Calculated properties

With r2SCAN+rVV10, we obtain for a shorted MFM stack of ZrN(110)/o-Hf₀.₅Zr₀.₅O₂(001) (Pca21)/ZrN(110) (8 cation planes, ordered alloy model, ZrN in the rock-salt structure strained to fit the film, abrupt interfaces with a single polar domain, P counted from cubic fluorite, plane numbering from the interface the polarization is directed away from) (remark: not checked against measurements; the electrode is strained by up to 6.4%; an electrode reconstructed) an out-of-plane polar cation–anion displacement δz in cation plane 2 of 0.24 Å, an out-of-plane polar cation–anion displacement δz in cation plane 3 of 0.28 Å, an out-of-plane polar cation–anion displacement δz in cation plane 4 of 0.27 Å, an out-of-plane polar cation–anion displacement δz in cation plane 5 of 0.28 Å, an out-of-plane polar cation–anion displacement δz in cation plane 6 of 0.27 Å and an out-of-plane polar cation–anion displacement δz in cation plane 7 of 0.22 Å.

With r2SCAN + transition-state theory with r2SCAN vibrations, we obtain for the Si vacancy on the Si/W-terminated (110) surface of C11b WSi₂ (bulk-truncated surface) (remark: this method missed its lab check on pure metals' adatoms; this ideal face wouldn't be stable in equilibrium) a log10 of the defect diffusion coefficient in cm²/s at 300 °C perpendicular to [-110] of -8.4.

Calculations on Ni(tmeda)Cl₂(ads) + AlH₂(ads) → Ni(tmeda)Cl(ads) + AlH₂Cl(ads) on Ni₂Al₃(10-11) with Al termination (tmeda: tetramethylethylenediamine) with optB88-vdW//rev-vdW-DF2 (remark: this method puts whole depositions too far uphill) yield a reaction energy with each species adsorbed separately of -0.54 eV.

Calculations on inward diffusion of B at the Mo/Si-terminated tetragonal MoSi₂(110) surface (1.9 B/nm², most stable surface site → most stable subsurface site within the top 2.15 Å) with r2SCAN+rVV10 + harmonic transition-state theory on rescaled rev-vdW-DF2 geometries and vibrations (remark: not checked against measurements; the highest saddle may be that of a move along the surface; the saddle leads to a state with a displaced host atom) yield a log₁₀(k/s⁻¹) at 200 °C of 10.2, a log₁₀(k/s⁻¹) at 300 °C of 10.7 and a log₁₀(k/s⁻¹) at 400 °C of 11.0.

With RPBE//r2SCAN+rVV10, we obtain for the etch step *TaOF + *F → TaOF2(g) (the Ta is an adatom, and takes F from the terrace) on Ta(110) with a terrace F coverage of 7.3 nm⁻² (1.23 nm² supercell) (remark: not checked against measurements; a higher saddle may lie on the way; its electronic state is in doubt) an activation energy barrier of 0.86 eV and an energy barrier of the back reaction from the adsorbed products of 0.68 eV.

Calculations on Ruddlesden-Popper Sr4Ti3O10 with 4 Ba for Sr in 2 formula units (lowest arrangement found, stress-free, space group Fmm2, the ideal Ruddlesden-Popper cell's axes a ≤ b, single domain at 0 K and fixed strain) with r2SCAN+rVV10 with PBEsol's Born charges and ε∞ (remark: this method missed its lab check; functionals disagree on whether it's polar; seems to include a switch that may be irreversible; the cell is polar, so this may be a frozen ferroelectric's response) yield a large-signal εr (E ∥ b, ±1 MV/cm) of 202, an induced dipole moment per unit volume along b at 1 MV/cm (dielectrically stiffer sense) of 8.12 μC/cm², an energy-storage density W at E = 1 MV/cm (E ∥ b, stiffer polarity) of 3.40 J/cm³, an induced polarization along b at 1 MV/cm for the field polarity with the larger response of 27.46 μC/cm² and a Wst (1 MV/cm, E ∥ b, softer sense) of 3.55 J/cm³.

With optB88-vdW on rev-vdW-DF2 geometries, we obtain for an ordered monolayer of the carboxylic acid C12H25NO2 (R-COOH → RCOO* + ½ H2, R = 11-aminoundecyl) on clean (100) facet of TiN (4.48 molecules/nm², 2 per cell) (remark: this kind of calculation missed its lab check; such changes were mostly too negative; noisy by about 0.05 eV) a coating-induced work function change of -0.69 eV.

With r2SCAN molecular dynamics, we obtain for one impact of a neutral 25 eV Ar atom on a-SiO₂ with surface Si–CH₃ groups (4.1 nm⁻²) (incident at 0° to the surface normal, trajectory 1.54 Å and 1.40 Å from two O atoms at depths of 3.2 Å and 5.8 Å below the top respectively, 0 K slab) (remark: not checked against measurements; the total energy wasn't well conserved; one trajectory, not a mean; a learned potential made the glass) a kinetic energy of the reflected argon atom of 1.96 eV and a retained energy fraction of reflected Ar of 7.8 %.

With r2SCAN on HSE06 geometries, we obtain for Ca on Sn's site in rutile SnO2 (space group P42/mnm) (charge -1, spin 1/2, about Cs symmetry, nucleus: Sn with 6 O at 2.05 to 2.07 Å, 4.72 Å from the atom with the most spin, mean of 2 alike) a Voronoi spin population of the atom of 0.000 electrons.

With HSE, we obtain for P on O's site in wurtzite ZnO (space group P63mc) (net spin 1 μB at charge +6 and 0 μB at charge +5) (remark: it has rearranged away from the named sites; the same atoms are lower as another defect; an unsure charge correction; one vibration describes it poorly; from an extrapolated curve; such barriers missed their lab check, and real ones can be far lower) a classical electron-capture energy barrier from the crossing of the configuration-coordinate curves, initial charge +6 of 1.72 eV.

With ωB97M-V/C-PCM//B3LYP-D4, we obtain for the aqueous cleavage of the As-O bond of As(OH)2-OAs(OH)2 (a cluster model of the native oxide of a III-V compound of As) by OH⁻ (3 further explicit waters, etchant at 1 mol/L, associative path) (remark: this method missed its lab check; the change with temperature is unreliable) a log₁₀(k_TST/s⁻¹) per bond (80 °C, [etchant] = 1 M) of 6.3.

With r2SCAN+rVV10, we obtain for an isolated Ru adatom on strained Pt(111) (in-plane εxx = εyy = −1.5%) (remark: this method missed its lab check on metal adatoms; the program warned about an electronic state) a ΔE_ads from the free atom (negative = exothermic) of -4.656 eV.

Calculations on the third transition state in the aqueous oxidation of the Si-Si bond of SiF3-SiH2PH2 (a cluster model of phosphorus-doped silicon) by H2O2 (3 further explicit waters, etchant at 1 mol/L, multistep oxidation; at this point: Si-O forms, Si-Si breaks, O-O breaks and H transfer) with B3LYP-D4/C-PCM yield a silicon–silicon separation along the bond to the leaving group of 2.455 Å and an imaginary frequency (absolute value) of 408 1/cm.

With RPBE, we obtain for Au diffusion along the coincidence interface of Rh(111) with O-terminated α-quartz SiO2(0001) (matched at 13:4 surface cells, rotated by 13.9°, SiO2 strained by -1.5% and -1.5%) (remark: the same calculation in r2SCAN missed its lab check; an idealized interface) an Em of the Au–vacancy complex on Rh sites, ∥ [-101] of 2.36 eV, an Em of the Au–vacancy complex on Rh sites, ∥ [1-21] of 2.36 eV, an Au interstitial/interstitialcy migration energy, [-101] direction of 2.08 eV and an Au interstitial/interstitialcy migration energy, [1-21] direction of 2.08 eV.

With HSE, we obtain for Ti on Hf's site next to interstitial O in monoclinic HfO2 (space group P21/c) (charge +1, spin 1/2, about C1 symmetry, nucleus: O with 2 Hf at 2.05 to 2.07 Å and 1 Ti at 2.08 Å, 3.19 Å from the atom with the most spin) a smallest-magnitude principal value of the ¹⁷O hyperfine tensor of -1.16 MHz, a ¹⁷O HFC principal value Aii (second largest in magnitude) of -1.45 MHz, a ¹⁷O principal hyperfine coupling constant (largest in magnitude) of -8.87 MHz and an A_iso^core(¹⁷O) of 1.97 MHz.

With r2SCAN molecular dynamics, we obtain for the recoil ejection of F from the surface of monolayer of MoS2, then modified (S replaced by F: 1.4 per nm²) (kick along the outward normal to the F atom, which has 3 F-Mo bonds to the surface and lies 0.27 Å below the highest atom, 1.40 nm² cell at 0 K, one trajectory after a recoil of 5.063 eV) (remark: the fragment may still share charge with the slab where its flight was stopped) a F kinetic energy perpendicular to the surface at 7.73 fs of 4.21 eV, a F kinetic energy perpendicular to the surface at 16.59 fs of 2.96 eV, a F kinetic energy perpendicular to the surface at 25.3 fs of 2.18 eV, a F kinetic energy perpendicular to the surface at 37.49 fs of 1.59 eV, a F kinetic energy perpendicular to the surface at 51.49 fs of 1.24 eV and a F kinetic energy perpendicular to the surface at 64.27 fs of 1.09 eV.

With RPBE, we obtain for a single Mo atom adsorbed on a pseudomorphic Co bilayer on Rh(111) (remark: the same calculation in r2SCAN+rVV10 missed its lab check on metal adatoms; it's partly embedded in the top layer; functionals disagree on its spin; the added element's arrangement is assumed) a ΔE_ads from the free atom (negative = exothermic) of -3.938 eV.

Calculations on an isolated Mg adatom at the B-type step (triangular microfacet) on Ir(111) with transition-state theory on RPBE with r2SCAN+rVV10's prefactor (remark: the same calculation in r2SCAN+rVV10 missed its lab check on barriers) yield a jump rate per path over the step edge to the lower terrace at 25 °C of 3.4e+06 s⁻¹, a jump rate per path over the step edge to the lower terrace at 100 °C of 5.5e+07 s⁻¹, a jump rate per path over the step edge to the lower terrace at 250 °C of 1.3e+09 s⁻¹ and a jump rate per path over the step edge to the lower terrace at 400 °C of 7.5e+09 s⁻¹.

Calculations on the surface reaction SiClF₂* → SiF₂* + Cl* over ZrSi₂(021), Si-terminated, axes c < a < b with harmonic transition-state theory on optB88-vdW//rev-vdW-DF2 (remark: the same calculation in rev-vdW-DF2 missed its lab check on barriers) yield a log10 k_fwd (s⁻¹) at 200 °C of 6.3, a log10 k_fwd (s⁻¹) at 300 °C of 7.3, a log10 k_fwd (s⁻¹) at 400 °C of 8.1 and a lg(k_rev/s⁻¹) at 300 °C, site-normalised, unit coverages of 3.2.

Calculations on a Zn atom (bonded to 5 O; 3.92 Å from the defect) at an O vacancy (charge +2; the missing O was bonded to 4 Zn; nearest metals Zn at 2.1 Å, Zn at 2.4 Å, Zn at 2.6 Å, Zn at 3.0 Å and Ga at 3.2 Å) in amorphous Ga-Zn-O with Ga:Zn = 1:5 with HSE06 on r2SCAN geometries (remark: such values missed their lab check; a learned potential made the glass; includes a lasting rearrangement of the glass) yield a ⁶⁷Zn NQCC (C_Q) of -15.4 MHz.

Calculations on Al(CH3)2Cl adsorbed on Al/Ir-terminated IrAl(110) precovered with 15.6 Ir per nm² (1.02 nm² cell) with rev-vdW-DF2 (remark: this method missed its lab check on clean surfaces; a bond is so stretched that an adsorbate may be little more than its pieces; an adsorbed state may be short-lived; it may split as it lands) yield a ΔE_ads (negative for stable adsorption) of -2.47 eV and an adsorption energy difference from the bare surface (positive if weaker) of -0.54 eV.

With RPBE on r2SCAN geometries, we obtain for the point defect Sb_{N} in cubic HfN (space group No. 225) (remark: not checked against measurements) a solution energy of Sb relative to bulk Sb and N₂ of 9.25 eV.

Calculations on an H atom (neighbours Zn at 1.75 Å (which has 2 O), Ga at 1.82 Å (4 O), Zn at 2.19 Å (4 O); nearest O at 2.32 and 2.37 Å) at an O vacancy with one H 2.3 Å away (charge -1; as H on metal; the missing O was bonded to 2 Ga and 1 Zn; the metals nearest to the vacant site are Zn at 1.2 Å, Ga at 1.7 Å, Ga at 2.5 Å, Ga at 3.0 Å and Ga at 3.1 Å) in amorphous Ga-Zn oxide (Ga:Zn = 2:1) with LAK on r2SCAN geometries (remark: such values missed their lab check, which had only other elements; a learned potential made the glass; metals trap two of the electrons) yield a ²H C_Q of 0.037 MHz and an EFG asymmetry parameter η of 0.62.

Calculations on an Oᵢ-Si_{Ga} pair in β-Ga₂O₃ (charge +1, at a 4-fold site of Ga and a 3-fold site of O, Cs symmetry, local vibrational mode: the 3rd highest of 5) with RPBE at r2SCAN's lattice (remark: its lab check passed, but had no case like this) yield a harmonic frequency ω of 918 1/cm.